DFT results

With RPBE, we obtain for Si grain-boundary diffusion in the (101̄3)[12̄10] symmetric tilt GB of HCP Ru (remark: the same calculation in r2SCAN missed its lab check) a relative energy of substitutional Si, referenced to the most stable Si state there of 0.00 eV, a ΔE(Si_Ru–V_Ru) vs. the lowest-energy Si configuration there of 1.70 eV and a ΔE of the Si interstitial or interstitialcy vs. the most stable Si configuration there of 1.32 eV.
Calculations on Si diffusion along the Σ17 (530)[001] symmetric tilt grain boundary in bcc W with r²SCAN (remark: this method missed its lab check) yield a relative energy of substitutional Si, referenced to the most stable Si state there of 0.07 eV, a ΔE(Si_W–V_W) vs. the lowest-energy Si configuration there of 1.15 eV and a ΔE of the Si interstitial or interstitialcy vs. the most stable Si configuration there of 0.00 eV.
With RPBE, we obtain for silicon diffusion along the coincidence-site-lattice interface between rhodium (111) and titanium-terminated TiN(111) (16:13 heterointerface supercell, azimuthal angle 13.9°, misfit strain of -0.4% and -0.4% accommodated in TiN) (remark: the same calculation in r2SCAN missed its lab check; an idealized interface) a relative energy of substitutional Si, referenced to the most stable Si state there of 0.00 eV and a ΔE(Si_Rh–V_Rh) vs. the lowest-energy Si configuration there of 1.19 eV.